Computed values

dried a-SiO2 with strained, exposed Si atoms and 1.4 free OH groups per nm², surface O atom (bonded to Si, and to Hf of the adsorbate; 0.2 Å below the adsorbate-free surface's top heavy atom) beside reacted HfI4 (inserted into a surface Si-O bond), areal coverage of 0.69 per square nanometer | HSE06 ΔSCF on r2SCAN+rVV10 geometries (remark: its lab check passed, but had no case like this; one small patch, and a learned potential made the glass; the surface is metastable, as it has a lower form; other products may be lower) | core-level O 1s binding energy (from the vacuum level of the adsorbate-free surface, calibrated to one measured line) 537.11 eV | core-level O 1s binding-energy shift (relative to the substrate's own line) -1.05 eV